Simulation summary

- an O vacancy in amorphous InGaZnO4, mean over 8 sites with 1 In + 1 Ga + 1 Zn around the O site: HSE06 hybrid DFT (remark: a learned potential made the glass; probably too shallow; leaves out levels buried in the valence band; some of its traps are shallow in r2SCAN, and may ionise in a larger cell) filled Kohn-Sham defect level relative to the conduction band minimum (charge 0) -1.33 eV